DFT results

## LaScTa2O8 in C2
PBEsol results
atomic volume: 12.2 Å³ per atom

## rhombohedral Ca2 O6 Sr1 Te1 in No. 148
HSE06 results
formation energy per atom: -2.36 eV atom⁻¹

## Ga4NP2As in R3m
r²SCAN0 results
computed Eg (direct): 0.474 eV

## Ga4Se3S5 in P1, +2.4% biaxial strain in the (001) plane
r2SCAN results
softest optical mode frequency at q = 0 (negative if unstable): 51.70 cm^-1
⟨ε∞⟩: 6.174
directionally averaged long-wavelength refractive index: 2.485